Calculated properties

We ran DFT (r2SCAN) on chalcopyrite LiInTe2 and found that its maximum thickness-mode coupling k_t² for longitudinal bulk acoustic waves is 0.1 %, its highest longitudinal piezoelectric charge constant is 1.6 pC/N, its maximum longitudinal piezoelectric stress coefficient is 0.05 C m⁻², its largest transverse piezoelectric stress coefficient e31,f of a film clamped in plane is 0.05 C m⁻², its highest longitudinal piezoelectric g constant is 19.4 mV m/N and its largest ratio of the squared effective piezoelectric coefficient e31,f to the absolute permittivity is 0.0 GPa.